amorphous InGaZnO4 cooled from the melt at 270 K/ps, In atom (bonded to 5 O; 3.39 Å from the defect) at interstitial H (charge -1; as a hydroxyl; nearest metals Zn at 2.4 Å, Zn at 2.5 Å, Ga at 2.5 Å, Zn at 2.9 Å and Zn at 3.1 Å) by LAK on r²SCAN geometries (remark: such values missed their lab check, which had only other elements; a learned potential made the glass; metals trap two of the electrons, and in HSE06 such forms are almost never as stable as charge +1) -> quadrupole coupling C_Q of ¹¹⁵In -144 MHz